DFT results

Task: estimate the r2SCAN+rVV10 shifted to the HSE06 gap result for triclinic AgBiP2S6 (P-1, no. 2).
Answer: n∞ 2.77, ion-clamped dielectric constant 7.68, 589 nm refractive index 3.04, long-wavelength refractive-index anisotropy 0.155, optical birefringence at 589 nm 0.198 and direct absorption onset at α = 1 μm⁻¹ 2.54 eV

Q: What does r2SCAN+rVV10 shifted to the HSE06 gap give for rhombohedral AgPuCl6 (R-3, no. 148)?
A: The n∞ is 2.61, the ion-clamped dielectric constant is 6.83, the 589 nm refractive index is 2.16, the long-wavelength refractive-index anisotropy is 0.130, the optical birefringence at 589 nm is 0.220 and the direct absorption onset at α = 1 μm⁻¹ is 1.14 eV.